Computed values

r²SCAN-L predicts that TaAg4 (space group I4/m) has a density of electronic states g(E) within roughly 0.4 eV on either side of the Fermi level of 0.725 states/eV per atom.